First-principles data

- gaseous SnF(hmds)⁺, doublet, cation of: (bis(trimethylsilyl)amido)fluorotin: ωB97X-D3(BJ) Hirshfeld partial charge on tin 0.68 e, Hirshfeld partial charge on fluorine -0.28 e, Hirshfeld group charge of the hmds ligand 0.60 e, Hirshfeld spin population on the Sn atom 0.02, Hirshfeld spin population on the F atom 0.02, Hirshfeld spin population on the bis(trimethylsilyl)amido ligand 0.96